compound & case & functional & remark & integrated spin density summed over all Se sites [electrons] & integrated spin density summed over all Si sites [electrons] & integrated spin density summed over all Te sites [electrons] \\
\hline
Si-I & Se-Te pair ($\mathrm{Se_{Si}}$–$\mathrm{Te_{Si}}$), q = +1, S = 1/2, approximately C_3v symmetry & PBEsol on HSE06 geometries & probably depends on the cell's size; sensitive to the k-mesh & 0.03 & 0.96 & 0.01 \\